First-principles data

DFT-r2SCAN predicts that an O atom (bonded to 1 In, 1 Ga and 1 Zn; 3.37 Å from the defect) at an O vacancy (charge 0; the missing O was bonded to 1 In and 3 Zn; nearest metals Zn at 1.8 Å, In at 1.9 Å, Zn at 2.3 Å and Zn at 2.7 Å) in amorphous InGaZnO4 of low density (5.24 g/cm³) (remark: such values missed their lab check; a learned potential made the glass) has a ¹⁷O quadrupole coupling constant (C_Q) of 5.41 MHz and an electric field gradient asymmetry parameter of 0.29.